DFT results

| Compound | Space group | lab value | Method | Result |
|---|---|---|---|---|
| TiNiIn | P-62m | - | r²SCAN | magnetic polarization J 0.16 T; spin polarisation at the Fermi level 39 % |
| Mg15In4Al | P4/mmm | - | r²SCAN | imaginary part of the interband dielectric function at 0.5 eV 61; imaginary part of the interband dielectric function at 0.75 eV 24; imaginary part of the interband dielectric function at 1 eV 57; imaginary part of the interband dielectric function at 1.25 eV 66; imaginary part of the interband dielectric function at 1.5 eV 29; imaginary part of the interband dielectric function at 2 eV 15 |
| Cs2SrP2O6 | R-3m | - | r²SCAN | slope of Eg versus pressure 71.2 meV/GPa; calculated volumetric deformation potential of the energy gap -4.37 eV; calculated V(∂Eg^dir/∂V) -4.73 eV; bulk modulus −V(∂P/∂V) 61.4 GPa |
| LiVOF4 | P21/c | - | r²SCAN shifted to the HSE06 gap | refractive index in the long-wavelength limit 1.71; high-frequency dielectric constant 2.94; n(589 nm) 1.75; zero-frequency electronic birefringence Δn(0) 0.121; Δn at 589 nm 0.130; Abbe value 33 |
| Zr5Bi3S | P63/mcm | - | r²SCAN | EFG Vzz (Bi) 35.8 ×10²¹ V/m²; asymmetry parameter of the electric field gradient at Bi 0.34; magnitude of e²qQ/h at the Bi site 365 MHz; maximum bismuth nuclear quadrupole resonance (NQR) frequency 60.3 MHz; EFG Vzz (S) -2.24 ×10²¹ V/m²; asymmetry parameter of the electric field gradient at S 0.00 |
| HfZrP2S2 | Imm2 | - | r²SCAN | Hf 5d PDOS at EF (states/eV/Hf atom) 0.26; Zr 4d PDOS at EF (states/eV/Zr atom) 0.29; P 3p PDOS at EF (states/eV/P atom) 0.13; S 3p PDOS at EF (states/eV/S atom) 0.052 |
| Mg3Sn4 | R-3m | - | r²SCAN | reflection dip wavelength λ_dip 420 nm; dip reflectance 47 % |
| CdTe (cadmium telluride) | I4/m | CdTe (F-43m): refractive index 2.69 (at 5000 nm), refractive index 2.75 (below the absorption edge) | r²SCAN+rVV10 shifted to the HSE06 gap | refractive index for 589 nm light polarised normal to the c axis 2.98; refractive index along the c axis at 589 nm 2.79 |
| In2SeS | R3m | - | HSE06 | calculated VBM–CBM gap 0.62 eV |
| La2Ni4Ga5 | Fmmm | - | r²SCAN | ΔHf -0.54 eV per atom |
| purpurite (manganese(III) phosphate) | - | - | r²SCAN+U | mean atoms-in-molecules (AIM) charge on Mn 1.94 e; mean atoms-in-molecules (AIM) charge on P 3.88 e; mean atoms-in-molecules (AIM) charge on O -1.46 e |
| La2Mg4RhAu | Amm2 | - | r²SCAN | V/N 24.0 Å3/atom |